First-principles data

Within DFT (LDA), SrBi2S4 [R-3m] is found to have a calculated band gap of 0.96 eV.

NbYSrBaO6 [I-4] was studied in hybrid DFT (HSE06), where its E_form equals -3.26 eV per atom.

AgScSr2O6 [Fm-3m] was studied in DFT (PBEsol), where its E_form equals -2.08 eV per atom.

Within DFT (r2SCAN), Ga3In3PAs5 [R3] is found to have an E_form of -0.38 eV per atom.

ordered InP0.4As0.6 [I-4m2] was studied in DFT (r2SCAN), where its directional harmonic mean hole mass ⟨1/mh*⟩⁻¹ equals 0.084 m_0.

ordered Si0.5Sn0.5 [P63mc] was studied in DFT (r2SCAN) (remark: without LO-TO splitting), where its ω_max(Γ) equals 349 cm^-1.

Within WC, Zn2CaSi2 [I4/mmm] (constrained to the CaAu2Si2 lattice) is found to have a N(E) within ~0.2 eV of EF of 0.179 states/eV per atom.

Ba2CoOsO6 [P4/mmm] (P4/mmm order with 67% unlike pairs) was studied in DFT (LDA) (remark: doubtful: it includes the strain energy of another functional's geometry), where its total energy with respect to the Fm-3m-ordered phase equals 23.82 meV per atom.